First-principles data

1. As1 Rh1 Sb1 (P2_1/c), bands: hse06, direction: fastest, kelvin: 300, field: 100, length: 50, height: 0.085: ensemble Monte Carlo (on r2SCAN's valleys corrected by HSE06, with an input set by hand) (remark: with an input chosen by hand) maximum electron drift velocity 0.46 10⁷ cm/s, E-field to attain 90% of max. electron velocity 13 kV/cm, electron velocity roll-off from the peak field Ep to 2E_p 5 %, drift velocity of electrons in an electric field of 100 kV/cm 0.42 10⁷ cm/s, ensemble-averaged electron energy at a field strength of 100 kV/cm 0.143 eV, transient electron drift velocity averaged over the initial 50 nm at 100 kV/cm 0.47 10⁷ cm/s